Crystal	Space group	Functional	Energy relative to wurtzite [meV/atom]
B3 zinc oxide	-	AM05	6.93
zinc-blende GeSi	-	SevenNet-l3i5 (machine-learned potential)	-14.68
rock-salt InAs	Fm-3m	GFN1-xTB (tight binding)	-369.4
rock-salt GaN	Fm-3m	GFN1-xTB (tight binding)	383.2